Crystal & Symmetry & Case & observed & Method & Computed minimum direct band gap [eV] \\
\hline
HfSSe & P3m1 & - & - & PBE0@PBE & 3.213 \\
rh-diindium trioxide (0001) & - & 7.4 Å film & bulk In2O3 (cubic, Ia-3): band gap 2.8 eV & HSE06@PBE & 2.847 \\
AlN$_4$Sc$_3$ (11$\bar{2}$0) & R$\bar{3}$m & 6.3 Å film & - & r2SCAN meta-GGA & 1.882 \\
diamond cubic Si & Fd-3m & - & smallest direct gap 3.35 eV (crystalline silicon, E0' transition) & HSE06 hybrid DFT & 3.341 \\